First-principles data

compound & symmetry & system & method & remark & energy of formation [eV per atom] & measured \\
\hline
La2NiTi3O10 & I-4m2 & - & PBE & doubtful: it includes the strain energy of another functional's geometry & -2.87 & - \\
monoclinic CaCdMg$_2$S$_4$ & Cm & - & SCAN & doubtful: it includes the strain energy of another functional's geometry & -1.56 & - \\
Li2ZrWO6 & P4/m & - & PBE & doubtful: it includes the strain energy of another functional's geometry & -2.48 & - \\
monoclinic InB$_7$P$_5$As$_3$ & Cm & - & PBE & - & -0.07 & - \\
trigonal Zr$_2$HfO$_6$ & P$\bar{3}$m1 & - & MACE-MPA-0 (machine-learned potential) & - & -3.52 & - \\
orthorhombic NiIrGe$_2$ & Pmn2$_1$ & - & MS2 & doubtful: it includes the strain energy of another functional's geometry & -0.37 & - \\
orthorhombic CrTlCoO$_4$ & Imma & - & PBE+U & - & -1.62 & - \\
trigonal Zn$_4$Hg$_4$S$_3$Te$_5$ & P3m1 & - & MACE-MPA-0 (machine-learned potential) & - & -0.32 & - \\
Sc3InN4 & R-3m & - & r²SCAN+D3(BJ) & doubtful: it includes the strain energy of another functional's geometry & -1.69 & - \\
hexagonal Th$_5$Sb$_3$ & P6$_3$/mcm & - & SevenNet-l3i5 (machine-learned potential) & - & -0.69 & - \\
trigonal Al$_2$Tl & P$\bar{3}$m1 & - & PBE & - & 0.26 & - \\
21R-SiC & R3m & - & r2SCAN & doubtful: it includes the strain energy of another functional's geometry & -0.36 & SiC (β, cubic, F-43m): formation enthalpy = -65.3 kJ/mol (298 K) \\
tetragonal Ti$_2$TaBa$_3$O$_9$ & P4/mmm & - & SevenNet-0 (machine-learned potential) & - & -3.09 & - \\
rhombohedral Al$_2$In$_2$Sb$_3$As & R3m & - & PBE+D3 & doubtful: it includes the strain energy of another functional's geometry & -0.16 & - \\
monoclinic Ta$_2$ScLaO$_8$ & Cm & - & PBEsol & - & -3.20 & - \\
BaCaZr2O6 & P4/mmm & - & PBEsol & - & -3.31 & - \\
rhombohedral AlGa$_4$P$_5$ & R3m & - & PET-OMat-S+D3(BJ) (machine-learned potential) & - & -0.44 & - \\
AlZr$_3$C$_2$ MAX phase & P6$_3$/mmc & - & PBE & - & -0.82 & - \\
Mo2S3Se & Pmc21 & - & MACE-MPA-0+D3(BJ) (machine-learned potential) & - & -0.91 & - \\
orthorhombic RbNa$_3$F$_4$ & Imma & Imma-ordered, unlike-pair fraction 50% & PBE & - & -2.55 & - \\
tetragonal Al$_2$BiLaO$_6$ & P4/nbm & - & LDA & doubtful: it includes the strain energy of another functional's geometry & -2.96 & - \\
NbCrB7C & Pm & - & PBE & doubtful: it includes the strain energy of another functional's geometry & -0.09 & - \\
tetragonal CrPb$_2$N$_2$ & I4/mmm & - & LDA & doubtful: it includes the strain energy of another functional's geometry & 0.59 & - \\
rhombohedral Zn$_2$AsF & R3m & - & PBEsol & - & -0.65 & - \\
hexagonal BiSnMn$_6$ & P$\bar{6}$m2 & - & r2SCAN & doubtful: it includes the strain energy of another functional's geometry & 0.32 & - \\
trigonal NiPdFeMn & P3m1 & - & r2SCAN & doubtful: it includes the strain energy of another functional's geometry & 0.41 & - \\
La3TiBi2O9 & Cmmm & - & r2SCAN & - & -2.42 & - \\
Ge3Si3N8 & R3 & - & BLYP & doubtful: it includes the strain energy of another functional's geometry & -0.31 & - \\
Tm5Co2Sb & I4/mcm & - & PBE & - & -0.45 & - \\
NaW2S4 & P2/m & - & r2SCAN & - & -0.73 & - \\
tetragonal BiTlOSe & P4/mmm & - & SevenNet-l3i5 (machine-learned potential) & - & -0.22 & - \\
orthorhombic HfZrSe$_4$ & Cmmm & - & PET-OMAD-S (machine-learned potential) & - & -1.19 & - \\